Computed values

Crystal, Symmetry, System, Theory, Result
ruthenium monosilicide, "P213, No. 198", cell parameters taken from CoSi, PBE, GH 193.6 GPa; Hill-averaged Young's modulus 516.9 GPa; second-order elastic constant C11 765.0 GPa; second-order elastic constant C12 400.6 GPa; second-order elastic constant C44 201.6 GPa
ZrTi9Ge6, "Amm2, No. 38", -, PET-OMat-S (machine-learned potential), "GH 77.59 GPa; Hill-averaged Young's modulus 192.6 GPa; Poisson's ratio (Hill) 0.241; polycrystalline P-wave velocity 6.156 km s⁻¹; speed of sound (shear waves, polycrystal) 3.594 km s⁻¹; elastic Debye temperature θD 465.7 K"
Ag2GaAlS4, "I-4, No. 82", -, PET-OMAD-S (machine-learned potential), GH 19.30 GPa; Hill-averaged Young's modulus 53.01 GPa; second-order elastic constant C11 89.54 GPa; second-order elastic constant C12 65.07 GPa; second-order elastic constant C13 59.95 GPa; second-order elastic constant C33 82.50 GPa
Sr3VMoO7, "I4mm, No. 107", -, MACE-MPA-0 (machine-learned potential), GH 58.78 GPa; Hill-averaged Young's modulus 153.5 GPa; second-order elastic constant C11 211.6 GPa; second-order elastic constant C12 86.03 GPa; second-order elastic constant C13 93.79 GPa; second-order elastic constant C33 217.2 GPa
PbSnC2, P3m1, -, PET-MAD-S 1.6 (machine-learned potential), GH 72.20 GPa; Hill-averaged Young's modulus 172.0 GPa; second-order elastic constant C11 201.3 GPa; second-order elastic constant C12 57.59 GPa; second-order elastic constant C13 23.98 GPa; second-order elastic constant C33 221.0 GPa
InB5N3As3, "Cm, No. 8", -, PET-OMAD-S (machine-learned potential), GH 82.78 GPa; Hill-averaged Young's modulus 206.3 GPa
HfMoN2, "C2/m, No. 12", -, SevenNet-l3i5 (machine-learned potential), "GH 71.49 GPa; Hill-averaged Young's modulus 189.9 GPa; Poisson's ratio (Hill) 0.328; polycrystalline P-wave velocity 4.982 km s⁻¹; speed of sound (shear waves, polycrystal) 2.521 km s⁻¹; elastic Debye temperature θD 376.5 K"
LaAlSi2O7, "C2, No. 5", -, MACE-MPA-0+D3(BJ) (machine-learned potential), "GH 71.53 GPa; Hill-averaged Young's modulus 184.3 GPa; Poisson's ratio (Hill) 0.288; polycrystalline P-wave velocity 7.436 km s⁻¹; speed of sound (shear waves, polycrystal) 4.057 km s⁻¹; elastic Debye temperature θD 595.1 K"